compound & space group & theory & net magnetization [μB per atom] \\
\hline
Pd$_2$GeS$_4$ & P4/nmm & r2SCAN+rVV10 & 0.00 \\